Simulation summary

BaCu2Si (P63/mmc), (10-10) surface, 3.6 Å film; optB88-vdW (remark: doubtful); vacuum work function: 3.4 eV
titanium monoselenide, film, in (11-20) orientation,, about 8 Å thick; HISS (remark: doubtful: this k-mesh is coarse for a metal); vacuum work function: 3.6 eV
tetragonal ZnCuPt2 (I4/mmm, #139), (1 0 0) face, 7.9 Å film; hybrid DFT (HSE06); vacuum work function: 4.9 eV
IrRh2Co4 (C2/m), (100) surface, 4.2 Å film; hybrid DFT (HSE06); vacuum work function: 4.4 eV
monoclinic CoRh2Se6 (C2/m, #12), (1 0 0) face, 9.1 Å film; hybrid DFT (HSE06); vacuum work function: 5.2 eV
Ti2Ir (I4/mmm), (100) surface, 4.6 Å film; DFT (r2SCAN); vacuum work function: 4.0 eV
tetragonal germanium phosphide, (1 1 0) face, 10.0 Å film; r2SCAN+D3(BJ); vacuum work function: 4.3 eV
hexagonal Cu2Au7 (P-62m, #189), (10-10) face, 20.0 Å film; DFT (PBEsol); vacuum work function: 5.2 eV
tetragonal CoLaSb2 (P4/nmm, #129), (1 0 0) face, 8.7 Å film; DFT (r2SCAN); vacuum work function: 3.8 eV
trigonal PdPt2Te6 (P-31m, #162), (11-20) face, 10.5 Å film; DFT (r2SCAN) (remark: doubtful: the cell, or its vacuum, may be too small for this result); vacuum work function: 5.0 eV
orthorhombic BiCu3S4 (Pmn2_1, #31), (0 1 0) face, 13.0 Å film; DFT (PBEsol); vacuum work function: 4.8 eV
orthorhombic IrHfGe (Pnma, #62), (1 0 0) face, 9.7 Å film; BEEF-vdW; vacuum work function: 3.5 eV
orthorhombic CrMo4W4 (Fmmm, #69), (0 1 0) face, 18.7 Å film; DFT (r2SCAN); vacuum work function: 4.3 eV
tetragonal MoTa (P4/nmm, #129), (1 0 0) face, 6.4 Å film; vdW-DF3-opt1; vacuum work function: 4.2 eV
monoclinic Fe2ScYCGe2 (Cm, #8), (0 1 0) face, 7.7 Å film; HSE03 (remark: doubtful); vacuum work function: 4.1 eV
tetragonal Nb2HfCN2 (I4mm, #107), (1 1 0) face, 6.7 Å film; hybrid DFT (HSE06) (remark: doubtful); vacuum work function: 2.6 eV
orthorhombic ZnRu6V5 (Cmmm, #65), (0 1 0) face, 6.3 Å film; hybrid DFT (HSE06); vacuum work function: 5.0 eV
Ti5WRu4 (P4/mmm), (101) surface, 9.0 Å film; r2SCAN+SOC; vacuum work function: 3.7 eV
Hf2Nb2CN2 (Imm2), (100) surface, 11.0 Å film; r2SCAN+SOC; vacuum work function: 3.0 eV
AlInSc, film, in (11-20) orientation,, about 14 Å thick, with Cd for the outermost Al; DFT (LDA); vacuum work function: 4.6 eV
HfMo2N3 (P6322), (10-10) surface, 13.0 Å film; rMS-RPBEl (remark: doubtful: the differences between the cells may be largely numerical noise or rounding); vacuum work function: 3.2 eV
monoclinic NiHf2P (P2_1/m, #11), (0 1 0) face, 5.3 Å film; DFT (LDA); vacuum work function: 3.6 eV
orthorhombic Au4Pd3Y (Immm, #71), (0 1 0) face, 10.3 Å film; GAM; vacuum work function: 4.2 eV
orthorhombic Al5Cu2CoRh2 (Amm2, #38), (0 1 0) face, 6.3 Å film; EV93; vacuum work function: 4.3 eV